First-principles data

At the PBEsol level, TiNb3Si8 (space group Cm, monoclinic) shows a density of states within about 0.4 eV of the Fermi level of 0.433 states/eV per atom, a shear modulus (Hill average) of 92.58 GPa, a Young's modulus (Hill average) of 232.8 GPa, a highest zone-centre vibration of the computed cell of 443.6 cm⁻¹, an energy of mixing from NbSi2 and TiSi2 in the Cmcm structure of 4.652 meV/atom and a Poisson's ratio (Hill average) of 0.257.